We ran DFT (LDA) on Si2CGe (P3m1, trigonal) and found that its DOS near EF (about ±0.4 eV) is 0.215 states/eV per atom. When a Ta-on-Zr substitution in ZrMoS4 (R3m, rhombohedral) (1 in 4) is calculated with r2SCAN+D3(BJ) (remark: doubtful), the DOS near EF (about ±0.4 eV) is 0.264 states/eV per atom.